Calculated properties

We ran DFT (r2SCAN) on BIrMn (space group Pmc21, orthorhombic) and found that its density is 12.41 g/cm3, its energy relative to competing phases is 35 meV per atom, its E_coh per atom is 5.92 eV atom⁻¹ and its electronic density of states at the Fermi level N(EF) is 0.30 per eV per atom. We ran DFT (r2SCAN) on CuMnN (space group P4/mmm) and found that its density is 6.97 g/cm3, its energy relative to competing phases is 143 meV per atom, its E_coh per atom is 4.22 eV atom⁻¹ and its electronic density of states at the Fermi level N(EF) is 0.25 per eV per atom. When Sc4N (space group R-3m) is calculated with DFT (r2SCAN), the density is 3.31 g/cm3, the energy relative to competing phases is 37 meV per atom, the E_coh per atom is 5.02 eV atom⁻¹ and the electronic density of states at the Fermi level N(EF) is 0.67 per eV per atom. We ran DFT (r2SCAN) on PtAu2ZrO5 (space group Pm) and found that its density is 10.60 g/cm3, its energy relative to competing phases is 88 meV per atom, its E_coh per atom is 5.00 eV atom⁻¹ and its electronic density of states at the Fermi level N(EF) is 0.10 per eV per atom. We ran DFT (r2SCAN) on BiO4P (space group Cmcm, orthorhombic) and found that its density is 5.89 g/cm3, its energy relative to competing phases is 68 meV per atom and its E_coh per atom is 4.86 eV atom⁻¹. When BiO4P (P21/m) is measured, the density is 6.323 g/cm³. When CoS (space group P42/mnm, tetragonal) is calculated with DFT (r2SCAN), the density is 4.08 g/cm3, the energy relative to competing phases is 65 meV per atom and the E_coh per atom is 4.29 eV atom⁻¹. In experiments on CoS (P63/mmc), the cohesive energy is 4.1 eV per atom. In experiments on CoS (amorphous), the density is 5.45 g/cm³. When GeO5Ti2 (space group Imma, orthorhombic) is calculated with r2SCAN+U, the density is 4.32 g/cm3, the energy relative to competing phases is 37 meV per atom and the electronic density of states at the Fermi level N(EF) is 0.01 per eV per atom. When Ga2SnTe (space group I-42d, tetragonal) is calculated with r2SCAN+rVV10, the density is 5.43 g/cm3, the energy relative to competing phases is 41 meV per atom and the E_coh per atom is 3.18 eV atom⁻¹. We ran r2SCAN+rVV10 on Sc2TaS5 (space group P-1) and found that its density is 4.27 g/cm3, its energy relative to competing phases is 90 meV per atom, its E_coh per atom is 5.77 eV atom⁻¹ and its electronic density of states at the Fermi level N(EF) is 0.25 per eV per atom. We ran r2SCAN+U on GeNiO5Tl2 (space group P21/m, monoclinic) and found that its density is 8.07 g/cm3. We ran DFT (r2SCAN) on MoOS3Sr2 (space group Pc, monoclinic) and found that its density is 4.25 g/cm3, its energy relative to competing phases is 94 meV per atom and its E_coh per atom is 4.99 eV atom⁻¹. We ran DFT (r2SCAN) on Ca2La2O5 (space group C2/m, monoclinic) and found that its density is 5.19 g/cm3, its energy relative to competing phases is 55 meV per atom and its E_coh per atom is 6.34 eV atom⁻¹. We ran r2SCAN+U on NaGaCr2O4 (space group I-42m) and found that its density is 4.75 g/cm3 and its energy relative to competing phases is 179 meV per atom. When Al2BeO4 (space group Fd-3m, cubic) is calculated with DFT (r2SCAN), the density is 3.71 g/cm3, the energy relative to competing phases is 54 meV per atom and the E_coh per atom is 6.37 eV atom⁻¹. In experiments on Al2BeO4 (olivine, Pnma), the density is 3.72 g/cm³ (298 K, X-ray). We ran DFT (r2SCAN) on GeScTa6 (space group P-1, triclinic) and found that its density is 13.54 g/cm3, its energy relative to competing phases is 39 meV per atom, its E_coh per atom is 7.17 eV atom⁻¹ and its electronic density of states at the Fermi level N(EF) is 1.00 per eV per atom. When BaHgIn2Te4 (space group P4/nbm) is calculated with r2SCAN+rVV10, the density is 6.63 g/cm3, the energy relative to competing phases is 4 meV per atom and the E_coh per atom is 3.12 eV atom⁻¹. We ran DFT (r2SCAN) on Al2O4Pd (space group P21/c, monoclinic) and found that its density is 5.18 g/cm3, its energy relative to competing phases is 156 meV per atom and its E_coh per atom is 5.61 eV atom⁻¹. We ran r2SCAN+rVV10 on AgAsInO5 (space group P212121, orthorhombic) and found that its density is 5.86 g/cm3, its energy relative to competing phases is 95 meV per atom and its E_coh per atom is 4.09 eV atom⁻¹. We ran r2SCAN+U on NaCu2O2 (space group Pnma) and found that its density is 5.12 g/cm3 and its energy relative to competing phases is -38 meV per atom. We ran DFT (r2SCAN) on Sr3IrO5 (space group C2/c) and found that its density is 6.77 g/cm3, its energy relative to competing phases is 16 meV per atom and its E_coh per atom is 5.34 eV atom⁻¹. When BaF6Sn (space group F-43m, cubic) is calculated with DFT (r2SCAN), the density is 4.32 g/cm3 and the E_coh per atom is 4.56 eV atom⁻¹. We ran DFT (r2SCAN) on C4Cr3Cu3Ga4SiV9 (space group R3, rhombohedral) (without spin polarization) and found that its density is 7.03 g/cm3, its E_coh per atom is 4.95 eV atom⁻¹ and its electronic density of states at the Fermi level N(EF) is 0.508 per eV per atom. We ran r2SCAN+rVV10 on S6Si2Zr (space group C2/c, monoclinic) and found that its density is 2.89 g/cm3, its energy relative to competing phases is 102 meV per atom and its E_coh per atom is 4.78 eV atom⁻¹. When AlSnTaO6 (space group P-421m) is calculated with r2SCAN+rVV10, the density is 7.19 g/cm3, the energy relative to competing phases is 41 meV per atom and the E_coh per atom is 6.41 eV atom⁻¹.